{"compound": "V₆MoFe", "space_group": "No. 65", "method": "DFT-r2SCAN", "V 3d PDOS per atom integrated over occupied states": 4.0, "occupied V 3d band centre relative to E_F [eV]": -1.50, "Mo 4d PDOS per atom integrated over occupied states": 5.5, "occupied Mo 4d band centre relative to E_F [eV]": -2.28, "Fe 3d PDOS per atom integrated over occupied states": 6.8, "occupied Fe 3d band centre relative to E_F [eV]": -2.20}
{"compound": "Ba3La4O9", "space_group": "R3", "method": "DFT-r2SCAN", "O 2p PDOS per atom integrated over occupied states": 5.0, "band center ε_2p − E_VBM of occupied O states [eV]": -1.17}
{"compound": "Tl₃Cd₂F₇", "space_group": "No. 139", "method": "DFT-r2SCAN", "F 2p PDOS per atom integrated over occupied states": 5.7, "band center ε_2p − E_VBM of occupied F states [eV]": -2.23}
{"compound": "Hg2PaCl5", "space_group": "I4/mmm", "method": "r²SCAN+rVV10", "Hg 5d PDOS per atom integrated over occupied states": 10, "occupied Hg 5d band centre relative to E_F [eV]": -6.50, "Pa 6d PDOS per atom integrated over occupied states": 2.3, "Pa 5f PDOS per atom integrated over occupied states": 1.7, "occupied Pa 5f band centre relative to E_F [eV]": -2.48, "Cl 3p PDOS per atom integrated over occupied states": 5.3}